InBSb2 in P-4m2
functional: DFT (PBEsol)
formation energy: 0.40 eV per atom

Ca₂AgInO₄ in P4/mmm
functional: DFT (PBE)
formation energy: -1.68 eV per atom

HfTaCSi in R3m
functional: PET-OMat-S (machine-learned potential)
formation energy: -0.58 eV per atom

C₅SiN₈ in I-4
functional: DFT (PBE)
remark: doubtful: it includes the strain energy of another functional's geometry
formation energy: 0.54 eV per atom

Ag3CuAu2Sn2 in Amm2
functional: DFT (r2SCAN)
remark: doubtful: it includes the strain energy of another functional's geometry
formation energy: 0.03 eV per atom

HfZrTi2Si4 in Pm
functional: DFT (PBEsol)
formation energy: -0.89 eV per atom

Sc₅AlN₆ in C2/m
functional: DFT (PBEsol)
formation energy: -1.92 eV per atom

Sr₃In₃Si₂TaO₁₄ in P321
functional: SevenNet-l3i5+D3(BJ) (machine-learned potential)
formation energy: -2.59 eV per atom